DFT results

DFT (PBEsol) run on intermetallic Nb3Ag in P2/m, No. 10 finished: mean atomic volume = 17.2 Å³/atom